Computed values

- Cu3MoAs2 [P-4m2]: DFT (r2SCAN) ρ 8.248 g/cm3, nearest-neighbor distance averaged over all atoms 2.459 Å, lattice constant a 3.801 Å, lattice constant c 6.082 Å, Mo-site bond length averaged over the 12 nearest neighbours 2.659 Å
- CoNiCuSn2 [P3m1]: DFT (r2SCAN) (remark: without LO-TO splitting) ω_max(Γ) 268 cm⁻¹